Simulation summary

monoclinic ZrO2 (space group P21/c), Ga on Zr's site, charge +2, spin 3/2, about C1 symmetry, nucleus: Zr with 7 O at 2.02 to 2.29 Å, 2.29 Å from the atom with the most spin; r²SCAN on HSE06 geometries (remark: a lower, rearranged state exists; the isotropic part is numerically unsure by about 3 MHz; the isotropic part lacks core polarization; in a test radical the isotropic part was over 25% off the all-electron value); ⁹¹Zr isotropic hyperfine coupling constant: 5.72 MHz
HfZrO4 (space group Pc), Ga on Hf's site next to Y on Hf's site, polar orthorhombic phase, Hf and Zr in alternate (001) planes, charge -1, spin 1/2, about C1 symmetry, nucleus: Zr with 7 O at 2.02 to 2.27 Å, 2.27 Å from the atom with the most spin; PBEsol on HSE06 geometries (remark: a lower, rearranged state exists; the isotropic part is numerically unsure by about 3 MHz; the isotropic part lacks core polarization); ⁹¹Zr isotropic hyperfine coupling constant: 4.99 MHz
wurtzite aluminium nitride (space group P63mc, #186), Ca–Zr defect pair (Ca(Al)–Zr(Al)), charge -1, spin 1/2, about Cs symmetry, nucleus: Zr with 5 N at 2.07 to 2.73 Å, part of the defect and with the most spin; PBEsol on HSE06 geometries (remark: hardly checked against measurements for such a metal; much of the isotropic part may be the PAW potential's error; the isotropic part is numerically unsure by about 3 MHz; the orbital term is left out, and may be large; the isotropic part lacks core polarization); ⁹¹Zr isotropic hyperfine coupling constant: 21.7 MHz
sapphire (aluminum(III) oxide), La–Zr defect pair (La(Al)–Zr(Al)), charge 0, spin 1/2, about C3 symmetry, nucleus: Zr with 6 O at 2.08 to 2.13 Å, part of the defect and with the most spin; DD-PBE0 on HSE06 geometries (remark: hardly checked against measurements for such a metal; much of the isotropic part may be the PAW potential's error; the isotropic part is numerically unsure by about 3 MHz; the orbital term is left out, and may be large; the isotropic part lacks core polarization); ⁹¹Zr isotropic hyperfine coupling constant: 102 MHz
monoclinic HfO2 (space group P21/c), In on Hf's site next to Zr on Hf's site, charge 0, spin 1/2, about C1 symmetry, nucleus: Zr with 7 O at 2.02 to 2.27 Å, part of the defect, 3.87 Å from the atom with the most spin; HSE06 hybrid DFT (remark: the isotropic part is numerically unsure by about 3 MHz; the isotropic part lacks core polarization); ⁹¹Zr isotropic hyperfine coupling constant: 0.39 MHz